Calculated properties

- YCo2SnC (Cmcm): r2SCAN EFG V_zz (Y) 3.26 ×10²¹ V/m², EFG asymmetry (Y) 0.96, EFG V_zz (Co) 5.71 ×10²¹ V/m², EFG asymmetry (Co) 0.30, Co quadrupolar coupling constant C_Q (absolute value) 58.0 MHz, highest nuclear quadrupole resonance frequency of cobalt 12.3 MHz
- Bi1 Br6 K1 Pb1 (P-31c): r2SCAN+rVV10 EFG V_zz (Bi) 0.78 ×10²¹ V/m², EFG asymmetry (Bi) 0.00, Bi quadrupolar coupling constant C_Q (absolute value) 8.01 MHz, highest nuclear quadrupole resonance frequency of bismuth 1.33 MHz, EFG V_zz (Br) -17.7 ×10²¹ V/m², EFG asymmetry (Br) 0.93
- Ga2 Ni1 Ru1 Y1 (I-4m2): r2SCAN EFG V_zz (Y) -6.78 ×10²¹ V/m², EFG asymmetry (Y) 0.00, EFG V_zz (Ni) 0.50 ×10²¹ V/m², EFG asymmetry (Ni) 0.00, Ni quadrupolar coupling constant C_Q (absolute value) 1.95 MHz, highest nuclear quadrupole resonance frequency of nickel 0.976 MHz
- C3H10N2TeZn (Pbcm): r2SCAN+rVV10 EFG V_zz (N) -6.54 ×10²¹ V/m², EFG asymmetry (N) 0.38, N quadrupolar coupling constant C_Q (absolute value) 3.23 MHz, highest nuclear quadrupole resonance frequency of nitrogen 2.73 MHz, EFG V_zz (Zn) 2.32 ×10²¹ V/m², EFG asymmetry (Zn) 0.43
- K2VF5·H2O (C2/c): r2SCAN+U EFG V_zz (K) -1.20 ×10²¹ V/m², EFG asymmetry (K) 0.84, K quadrupolar coupling constant C_Q (absolute value) 1.74 MHz, highest nuclear quadrupole resonance frequency of potassium 0.970 MHz, EFG V_zz (V) -9.16 ×10²¹ V/m², EFG asymmetry (V) 0.25
- Co6 Ga2 Y3 (Im-3m): r2SCAN EFG V_zz (Y) 4.60 ×10²¹ V/m², EFG asymmetry (Y) 0.00, EFG V_zz (Co) 1.10 ×10²¹ V/m², EFG asymmetry (Co) 0.79, Co quadrupolar coupling constant C_Q (absolute value) 11.1 MHz, highest nuclear quadrupole resonance frequency of cobalt 2.23 MHz
- Cs3 P2 Pt1 (C2/c): r2SCAN+rVV10 EFG V_zz (P) -6.51 ×10²¹ V/m², EFG asymmetry (P) 0.46
- Cl1 Li1 Se1 Sr1 (R-3m): r2SCAN+rVV10 EFG V_zz (Li) -0.01 ×10²¹ V/m², EFG asymmetry (Li) 0.00, Li quadrupolar coupling constant C_Q (absolute value) 0.0095 MHz, highest nuclear quadrupole resonance frequency of lithium 0.0048 MHz, EFG V_zz (Sr) 2.34 ×10²¹ V/m², EFG asymmetry (Sr) 0.00
- Fr2AgI5 (Fmmm): r2SCAN+rVV10 EFG V_zz (Fr) -7.54 ×10²¹ V/m², EFG asymmetry (Fr) 0.89, EFG V_zz (Ag) -15.7 ×10²¹ V/m², EFG asymmetry (Ag) 0.09
- Al1 Ga8 In2 (P4/mmm): r2SCAN EFG V_zz (In) 0.76 ×10²¹ V/m², EFG asymmetry (In) 0.00, In quadrupolar coupling constant C_Q (absolute value) 14.3 MHz, highest nuclear quadrupole resonance frequency of indium 2.38 MHz, EFG V_zz (Al) -0.55 ×10²¹ V/m², EFG asymmetry (Al) 0.00
- Ag6 Cl1 F3 Mo2 O7 (P3m1): r2SCAN EFG V_zz (Cl) 1.54 ×10²¹ V/m², EFG asymmetry (Cl) 0.00, Cl quadrupolar coupling constant C_Q (absolute value) 3.04 MHz, highest nuclear quadrupole resonance frequency of chlorine 1.52 MHz, EFG V_zz (F) 6.06 ×10²¹ V/m², EFG asymmetry (F) 0.22
- Rh2 Sr3 Zn3 (Pnma): r2SCAN EFG V_zz (Rh) 3.07 ×10²¹ V/m², EFG asymmetry (Rh) 0.82